When the Fe3 Ru1 Ti4 (110) surface (P4/mmm, No. 123) (4.2-Å-thick slab) is calculated with r²SCAN, the calculated band gap is 0.00 eV.

We ran r²SCAN on Cd substituting for Zn (next to 3 Hf, 8 Ni and 3 Zn) in HfNi3Zn2 (P-3m1) (1 in 12) and found that its ΔE_sub is 0.76 eV.

When Mo5 Sc1 (Cmmm, No. 65) is calculated with MACE-MPA-0 (machine-learned potential), the atomic volume is 16.3 A^3/atom.

We ran r²SCAN on V_Si[0] (site 1 of 3) in C1 Si9 (I4̄, No. 82) (Si-rich limit, 30-atom supercell) and found that its defect formation enthalpy ΔHf is 3.57 eV.

When V_Sb[0] (site 1 of 2) in Fr1 Rb1 Sb3 (Fmmm, No. 69) (vs. pure elements, 30 atoms/cell) is calculated with r2SCAN+SOC (remark: doubtful: it includes the strain energy of another functional's geometry), the defect formation enthalpy ΔHf is 1.36 eV.

When As3 Sc8 Se4 (C2/m, No. 12) is calculated with r²SCAN, the ΔEf is -1.63 eV/atom.

We ran GGA-PBEsol on Mn_Rh in O4 Rh1 Ta1 (P2/c, No. 13) (substituted fraction x = 1/4) and found that its total spin moment per cell is 4 Bohr magnetons and its maximum local spin moment is 3.358 Bohr magnetons.

We ran PBEsol+DMFT on Nb_Mo[0] (site 2 of 2) in a sheet of Mo2 Nb1 Se6 (27-atom host supercell) and found that its maximum PM-phase persistent d-shell moment is 0.270 Bohr magnetons and its largest instantaneous d-shell magnetic moment is 1.777 Bohr magnetons.